Computed values

MACE-MPA-0 (machine-learned potential) predicts that SnGeSi2Se8 (space group Pmmm) has a V/N of 24 Å³ per atom.
DFT (PBE) gives Sc2GaAlO6 (space group R3) an enthalpy of formation of -2.9 eV/atom.
PW91 predicts that MgZn2N2 (space group #164) has an elastic stiffness constant C11 of 235.3 GPa.
DFT (PBEsol) predicts that CeMoSi (space group #129) has a mass density of 7.545 g/cm3, an average nearest-neighbor distance of 2.714 Å, an a-axis lattice constant of 3.881 Å, a cell length c of 7.721 Å and an average distance from the Mo site to its 4 nearest neighbors of 2.600 Å.
DFT (PBEsol) gives MgScAlO4 (space group #160) (at a pressure of 4 GPa) a lowest zone-center optical phonon frequency (negative if imaginary) of 141.4 cm-1.
PET-OMAD-S (machine-learned potential) predicts that ZnCdV2O7 (space group #12) (C2 ordering, 67% unlike pairs) has a V/N of 13 Å³ per atom.
SevenNet-0 (machine-learned potential) gives GeSi3 (space group #44) ((010) plane strained biaxially by +0.5%) a strain energy of 0.503 meV per atom and an average in-plane normal stress (+ tensile, − compressive) of 0.743 GPa.
HSE03 predicts that CuAlC2O6 (space group #148) ((0001) plane strained biaxially by -1.5%) has a computed band gap of 3.1 eV.